## m-ZrO2(-111) fluorinated to 18.0 F per nm², ligand transfer F* + TiCl4 → Cl* + TiFCl3, which hands Cl to a top Zr atom (originally bonded to 5 F and 3 O), 1.33 nm² cell
r2SCAN+rVV10 results
remark: the starting site has a lower form; the surface is metastable, as it has a lower form
Bader charge of the reacting Zr atom at the transition state: 2.76 e
Bader charge of the reacting F atom at the transition state: -0.71 e
Bader charge of the reacting Ti atom at the transition state: 2.12 e
Bader charge of the reacting Cl atom at the transition state: -0.65 e

## amorphous AlN, one Ne atom, at one cell's lowest site, centred 2.34 Å from the nearest atom of the undisturbed glass, closest contact Ne to Al 2.41 Å
r2SCAN+rVV10 results
remark: not checked against measurements; a learned potential made the glass
solution energy (from the free gas, negative if bound): 1.16 eV
zero-point correction to the solution energy: 0.05 eV

## gas-phase reaction MoF4 → MoF3 + F
PBE0-D3(BJ) results
reaction enthalpy at 298 K: 430.4 kJ/mol
reaction entropy at 298 K and 1 bar: 128 J/(mol K)

## clean Si(100)-p(2×2) surface with asymmetric dimers, C atom (in C2H6N; bonded to 3 H and N; one of 2 alike) of the adsorbed product of the step HfCp(NMe2)3 → Hf(C5H5)(NMe2)2* + NMe2*, coverage 0.85 per nm²
HSE06 ΔSCF on r2SCAN+rVV10 geometries results
remark: its lab check passed, but had no case like this; the product may have lower forms
core-level C 1s binding energy (from the vacuum level of the adsorbate-free surface, calibrated to one measured line): 290.43 eV

## underdense amorphous InGaZnO4 of density 4.75 g/cm³, Zn atom (bonded to 4 O at 1.90 to 2.07 Å), defect-free, quenched sample 6
r2SCAN with semicore states results
remark: such values missed their lab check; a learned potential made the glass
quadrupole coupling C_Q of ⁶⁷Zn: 22.8 MHz

## NiSi(111) slab with one Zn atom substituted at the Ni site 4.0 Å below its Ni/Si-terminated surface, axes b < a < c
rev-vdW-DF2 results
height of Zn above the clean surface's top atoms: -3.90 Å
displacement of Zn from the lattice site: 0.10 Å
distance from Zn to the nearest Si: 2.40 Å
distance from Zn to the nearest Ni: 2.61 Å
Bader charge of Zn: 0.06 e
largest displacement of a host atom: 0.17 Å

## Cu vacancy on Al/Cu-terminated D513 Cu2Al3(10-10), ideal cut, lowest-energy termination
PBEsol + transition-state theory with r2SCAN vibrations results
remark: the same calculation in r2SCAN missed its lab check on pure metals' adatoms; its lowest form is Cu vacancy plus Al on Cu's site plus Cu on Al's site; this ideal face wouldn't be stable in equilibrium
log10 of the defect's own diffusion coefficient in cm²/s at 300 °C (along [010]): -14.9

## amorphous In-Zn oxide (In:Zn = 1:2), Zn atom (bonded to 4 O at 1.90 to 1.98 Å), defect-free, quenched sample 2
r²SCAN results
remark: such values missed their lab check; a learned potential made the glass
quadrupole coupling C_Q of ⁶⁷Zn: 17.9 MHz
field-gradient asymmetry η: 0.12

## isolated Ir adatom on W(110) with a 0.5 ML (2×1) overlayer of O occupying threefold hollow sites, including any reaction with the surface
r2SCAN+rVV10 results
remark: this method missed its lab check; it reacts with the surface, and a lower structure may well be missing
binding energy against the free atom (positive if bound): 6.21 eV

## w-AlN:La with La at 8.33% of cation sites, stress-free, one quasi-random Al44La4N48 cell
GGA-PBEsol results
remark: not checked against measurements
lattice constant a: 3.187 Å
lattice constant c: 5.077 Å

## OH-terminated a-WO3 (4.1 OH/nm²) as a model for tungsten native oxide, reaction O-H* + MoO2Cl2 → O-MoO2Cl* + HCl at a full inhibitor layer of ethanol (bound by EtOH + OH* → C2H5O* + H2O; 3.4 per nm²), 1.46 nm² cell, gas at 10 Pa
transition-state theory on r2SCAN+rVV10 results
remark: not checked against measurements; one patch of a glass that a learned potential made; with estimated vibrations
Arrhenius activation energy of the reaction from the adsorbed state (400 °C): 1.10 eV
log10 of the prefactor of the reaction from the adsorbed state in s⁻¹ (400 °C): 13.2
log10 of the rate constant of the reaction from the adsorbed state in s⁻¹ (400 °C): 5.0
log10 of the reverse rate constant in s⁻¹ (400 °C): 10.5
log10 of the reaction probability per collision (400 °C): -6.6

## wurtzite GaN, interstitial W atom, net spin 1 μB at charge +3 and 2 μB at charge +2, in a metastable form at charge +3
DD-r2SCAN results
remark: the carrier changes its orbital on the way; from an extrapolated curve; such barriers missed their lab check, and real ones can be far lower
classical capture barrier from the configuration-coordinate curves (hole capture at charge +2): 0.26 eV

## gas-phase W(CO)(NH3) fragmentation yielding W(NH3) and CO
B2GP-PLYP-D3(BJ)//ωB97X-D3(BJ) results
remark: not checked against measurements
bond dissociation energy at 0 K: 1.64 eV

## gaseous Mg(OH), name: hydroxomagnesium
ωB97X-D3(BJ) results
harmonic wavenumber (mode 1 of 3 in ascending order): 159 cm-1
harmonic wavenumber (mode 2 of 3 in ascending order): 758 cm-1
harmonic wavenumber (mode 3 of 3 in ascending order): 4066 cm-1

## amorphous 2:1:1 indium-gallium-zinc oxide, O atom (bonded to 2 In, 1 Ga and 1 Zn; to 1 In, 1 Ga and 1 Zn without the defect; 3.18 Å from the defect) at an O vacancy (charge 0; the missing O was bonded to 2 In and 2 Zn; nearest metals Zn at 1.6 Å, Zn at 1.9 Å, In at 2.1 Å, In at 2.5 Å and Ga at 3.4 Å)
LAK on r2SCAN geometries results
remark: such values missed their lab check; a learned potential made the glass
quadrupole coupling C_Q of ¹⁷O: -3.00 MHz

## an extra Sr atom in amorphous InGaZnO4, charge +2, Fermi level at mid-gap, mean over cells' lowest sites
PBEsol on r2SCAN geometries results
remark: not checked against measurements; a learned potential made the glass
solution energy (against bulk Sr): -5.82 eV
solution energy (against a free Sr atom): -7.63 eV

## reaction Rh(acac)(CO)2* → Rh(CH3C(O)CHC(CH2)O)(CO)2* + H* on Rh(111) precovered with 10.2 O per nm², 1.57 nm² cell, acac: acetylacetonate
harmonic transition-state theory on r2SCAN+rVV10//rev-vdW-DF2 results
remark: the same calculation in rev-vdW-DF2 missed its lab check on clean surfaces' barriers; the slab's lower magnetic state isn't used; may be too fast, as any rise to the separated fragments isn't counted
log10 of the forward rate constant in s⁻¹ (200 °C): -2.4
log10 of the forward rate constant in s⁻¹ (300 °C): 0.2
log10 of the forward rate constant in s⁻¹ (400 °C): 2.1
log10 of the reaction probability per collision from the gas (300 °C, if the layer doesn't block it): -6.4

## monoclinic HfO2 (P2_1/c), Ru on the Hf site, net spin 2 μB at charge +2 and 3 μB at charge +1
r²SCAN results
remark: a lower electronic state was found; from an extrapolated curve; such barriers missed their lab check, and real ones can be far lower
Marcus capture barrier (electron capture at charge +2): 2.38 eV

## CH3CHNCH3 adsorbate on Ru(10-11)
rev-vdW-DF2 results
zero-point energy change on adsorption: -0.02 eV
net Bader charge on the adsorbate: -0.47 e
work function change on adsorption (one adsorbate per 0.93 nm²): -1.05 eV
highest harmonic wavenumber of the adsorbate: 3041 cm-1

## amorphous SiO2 with 4.1 OH per nm², reaction C3H9OSi* + H* → C3H10OSi at a full inhibitor layer of (diethylamino)trimethylsilane (bound by SiMe3(NEt2) + H* → SiC3H9* + C4H11N; 2.8 per nm²), 1.45 nm² cell
transition-state theory on r2SCAN+rVV10 results
remark: this method missed its lab check on layers' densities and losses; one patch of a glass that a learned potential made; the slab has a lower form; with estimated vibrations
Arrhenius activation energy of desorption of the gaseous product (250 °C): 0.57 eV
log10 of the prefactor of desorption of the gaseous product in s⁻¹ (250 °C): 17.4
log10 of the rate constant of desorption of the gaseous product in s⁻¹ (250 °C): 11.9

## gas-phase dissociative ionization e⁻ + HfCl(OEt) → Hf(OEt)⁺ + Cl + 2 e⁻
CCSD(T)//ωB97X-D3(BJ) results
remark: not checked against measurements; the spin-orbit correction may lower a closed shell slightly too much; spin-contaminated
thermochemical threshold energy at 0 K: 11.30 eV

## gallium zinc oxide (amorphous, 1 Ga per 5 Zn), Zn atom (bonded to 4 O; 3.69 Å from the defect) at interstitial H (charge -1; as a hydroxyl; nearest metals Zn at 2.5 Å, Zn at 2.6 Å, Zn at 2.7 Å, Zn at 3.0 Å and Zn at 3.0 Å)
LAK on r2SCAN geometries results
remark: such values missed their lab check; a learned potential made the glass; it may ionize in a larger cell; metals trap two of the electrons, and in HSE06 such forms are almost never as stable as charge +1
quadrupole coupling C_Q of ⁶⁷Zn: -21.0 MHz

## Al3 Sc1, open [11-2] step on the (111) surface, L12 structure, unreconstructed, one layer high, from the vicinal (132) surface with terraces 5.8 Å wide, second lowest-energy edge termination in PBEsol at midway chemical potentials, whose least coordinated atom is Al with 6 neighbours, with 0.33 fewer Sc atoms per period than the crystal and its terraces would have
RPBE on rescaled PBEsol geometries results
remark: rough, as it depends on the slab's thickness; such dipoles came out smaller than the few measured ones
step dipole moment per period (positive if it lowers the work function): -0.084 D

## P in place of one Ti atom 2.8 Å below the Si/Ti-terminated C54-TiSi2(131) surface, axes a < b < c, P relaxes off the site
rev-vdW-DF2 results
remark: metastable, as a structure with a displaced host atom lies lower
height of P above the clean surface's top atoms: -1.62 Å
displacement of P from the lattice site: 1.44 Å
distance from P to the nearest Si: 2.32 Å
distance from P to the nearest Ti: 2.34 Å
Bader charge of P: -1.02 e
largest displacement of a host atom: 1.00 Å